Calculated properties

When BaPtAuBiSb (space group P21/m) is calculated with SevenNet-l3i5 (machine-learned potential) (remark: without LO-TO splitting), the highest zone-center phonon frequency is 151 cm⁻¹. We ran PET-OMat-S (machine-learned potential) on Mg3VRh4 (space group P4/mmm) (remark: without LO-TO splitting) and found that its highest zone-center phonon frequency is 326 cm⁻¹. We ran SevenNet-l3i5 (machine-learned potential) on Hf$_3$Co$_2$NiSi$_3$ (space group P3m1) (remark: without LO-TO splitting) and found that its highest zone-center phonon frequency is 324 cm⁻¹. When RhSn$_4$ (space group Ccce) is calculated with DFT-PBEsol (remark: without LO-TO splitting), the highest zone-center phonon frequency is 188 cm⁻¹.